Computed values

Compound & Symmetry & Method & Result \\
\hline
orthorhombic Ag2 Se1 Sn1 Te2 & Cmc21 & HSE06 with independent particles & ion-clamped IPA dielectric constant computed on HSE06 bands 9.31; α at 248 nm based on the HSE06 electronic structure 73.98 per μm \\
tetragonal Ga2 Mg1 N4 Sn1 & I-42m & HSE06 with independent particles & ion-clamped IPA dielectric constant computed on HSE06 bands 4.98; α at 248 nm based on the HSE06 electronic structure 18.73 per μm \\
rhombohedral Cu1 Fe1 O3 & R-3 & HSE06 with independent particles & ion-clamped IPA dielectric constant computed on HSE06 bands 7.68; α at 193 nm based on the HSE06 electronic structure 80.72 per μm \\
YCu3Se3 & R-3 & HSE06 with independent particles & ion-clamped IPA dielectric constant computed on HSE06 bands 8.05; α at 193 nm based on the HSE06 electronic structure 94.48 per μm \\
spinel ZnFe2O4 & Fd-3m & HSE06 with independent particles & ion-clamped IPA dielectric constant computed on HSE06 bands 4.25; α at 193 nm based on the HSE06 electronic structure 71.38 per μm \\
triclinic Rb1 Sn1 Te3 & P-1 & HSE06 with independent particles & ion-clamped IPA dielectric constant computed on HSE06 bands 8.18; α at 193 nm based on the HSE06 electronic structure 119.74 per μm \\
tetragonal Ag2 Ga1 In1 S4 & I-4 & HSE06 with independent particles & ion-clamped IPA dielectric constant computed on HSE06 bands 5.52; α at 248 nm based on the HSE06 electronic structure 33.53 per μm \\
tetragonal Ca3 Se4 Sn1 & P4/mmm & HSE06 with independent particles & ion-clamped IPA dielectric constant computed on HSE06 bands 9.39; α at 193 nm based on the HSE06 electronic structure 100.02 per μm \\
monoclinic Cl4 Cs2 F2 Ta1 & C2/m & HSE06 with independent particles & ion-clamped IPA dielectric constant computed on HSE06 bands 2.77; α at 193 nm based on the HSE06 electronic structure 28.20 per μm \\
stannite Cu2CdSiTe4 & - & HSE06 with independent particles & ion-clamped IPA dielectric constant computed on HSE06 bands 8.64; α at 248 nm based on the HSE06 electronic structure 99.13 per μm \\
orthorhombic Al1 Sb3 Sr3 & Cmce & HSE06 with independent particles & ion-clamped IPA dielectric constant computed on HSE06 bands 8.89; α at 193 nm based on the HSE06 electronic structure 134.81 per μm \\
tetragonal Ba1 F1 Mn1 P1 & P4/nmm & HSE06 with independent particles & ion-clamped IPA dielectric constant computed on HSE06 bands 6.00; α at 193 nm based on the HSE06 electronic structure 76.37 per μm \\
monoclinic Cu2 In2 Mg1 S5 & Cm & HSE06 with independent particles & ion-clamped IPA dielectric constant computed on HSE06 bands 5.59; α at 248 nm based on the HSE06 electronic structure 35.65 per μm \\
monoclinic Cl1 Co1 Se1 & C2/m & HSE06 with independent particles & ion-clamped IPA dielectric constant computed on HSE06 bands 7.25; α at 193 nm based on the HSE06 electronic structure 51.72 per μm \\
tetragonal In2 S2 Te1 & I41md & HSE06 with independent particles & ion-clamped IPA dielectric constant computed on HSE06 bands 5.60; α at 248 nm based on the HSE06 electronic structure 77.31 per μm \\
tetragonal Ag1 Cu1 Hg1 S4 Si1 & I-4 & HSE06 with independent particles & ion-clamped IPA dielectric constant computed on HSE06 bands 6.38; α at 248 nm based on the HSE06 electronic structure 49.90 per μm \\